C on O's site with added H near the interface of amorphous Al2O3 on β-Ga2O3(-201), β-Ga2O3, 3.4 Å from interface 1 by HISS (remark: one site in one model; the passivant doesn't stay bonded at the defect; includes a wider rearrangement of the stack; an unsure charge correction; the same calculation in HSE06 missed its lab check) => (+5/+3) CTL referenced to the VBM of β-Ga2O3 3.01 eV